{"formula": "ceria (CeO2)", "case": "Cr at an interstitial site", "xc": "r²SCAN", "remark": "a lower state may be missing", "local magnetic moment on the Cr atom in charge state +4, within its PAW sphere [μB]": 1.67, "local magnetic moment on the Cr atom in charge state +3, within its PAW sphere [μB]": 2.39}
{"formula": "4H-SiC", "case": "substitutional Cr impurity at the Si site, site 2b, first coordination shell 4 × C, average site–C distance 1.89 Å", "xc": "r²SCAN", "local magnetic moment on the Cr atom in charge state -1, within its PAW sphere [μB]": 2.38}
{"formula": "cubic Sc2O3", "sg": "Ia-3", "case": "interstitial Cr", "xc": "r²SCAN", "remark": "a lower state may be missing", "local magnetic moment on the Cr atom in charge state +5, within its PAW sphere [μB]": 1.09, "local magnetic moment on the Cr atom in charge state +4, within its PAW sphere [μB]": 1.76, "local magnetic moment on the Cr atom in charge state +3, within its PAW sphere [μB]": 2.49, "local magnetic moment on the Cr atom in charge state +2, within its PAW sphere [μB]": 1.72, "local magnetic moment on the Cr atom in charge state +1, within its PAW sphere [μB]": 0.92}
{"formula": "monoclinic ZrO2", "sg": "P21/c", "case": "interstitial Cr", "xc": "r²SCAN", "remark": "a lower state may be missing", "local magnetic moment on the Cr atom in charge state +5, within its PAW sphere [μB]": 0.95, "local magnetic moment on the Cr atom in charge state +4, within its PAW sphere [μB]": 1.75, "local magnetic moment on the Cr atom in charge state +3, within its PAW sphere [μB]": 2.49, "local magnetic moment on the Cr atom in charge state +2, within its PAW sphere [μB]": 3.10, "local magnetic moment on the Cr atom in charge state +1, within its PAW sphere [μB]": 2.52, "local magnetic moment on the Cr atom in charge state 0, within its PAW sphere [μB]": 2.23}
{"formula": "zinc-blende GaP", "case": "Cr at an interstitial site", "xc": "r²SCAN", "remark": "a lower state may be missing", "local magnetic moment on the Cr atom in charge state 0, within its PAW sphere [μB]": 3.12, "local magnetic moment on the Cr atom in charge state -1, within its PAW sphere [μB]": 2.71}
{"formula": "ordered Hf0.5Zr0.5O2", "sg": "No. 4", "case": "substitutional Cr impurity at the Hf site, chemically ordered alloy", "xc": "r²SCAN", "local magnetic moment on the Cr atom in charge state 0, within its PAW sphere [μB]": 1.93, "local magnetic moment on the Cr atom in charge state -1, within its PAW sphere [μB]": 2.66, "local magnetic moment on the Cr atom in charge state -2, within its PAW sphere [μB]": 3.34}
{"formula": "rutile (TiO2)", "case": "Cr at an interstitial site", "xc": "r²SCAN", "remark": "a lower state may be missing", "local magnetic moment on the Cr atom in charge state +2, within its PAW sphere [μB]": 2.24}
{"formula": "alpha-quartz GeO2", "case": "substitutional Cr impurity at the Ge site", "xc": "r²SCAN", "local magnetic moment on the Cr atom in charge state -1, within its PAW sphere [μB]": 2.55}